Computed values

Si-H bond cleavage in SiH2(GeH3)-H (SiGe cluster model) by aqueous OH⁻, 3 extra explicit H2O, [etchant] = 1 M, associative pathway / r2SCAN-D4/SMD//B3LYP-D4 (remark: this method missed its lab check; the change with temperature is unreliable) / log10 of the Eyring rate constant per bond (s⁻¹) at 80 °C and 1 M etchant: 2.0
aqueous cleavage of the Si-N bond of Si(OSi(OH)3)(OH)2-NHSiH3 (a cluster model of nitride with silica on it) by water (helped by H3PO4), 3 extra explicit H2O, [etchant] = 1 M, associative pathway / ωB97M-V/C-PCM//B3LYP-D4 (remark: this method missed its lab check; the change with temperature is unreliable; ωB97M-V's Si-N barriers are far below those from measured etch rates) / log10 of the Eyring rate constant per bond (s⁻¹) at 80 °C and 1 M etchant: 5.3 / log10 of the Eyring rate constant per bond (s⁻¹) at 160 °C and 1 M etchant: 4.4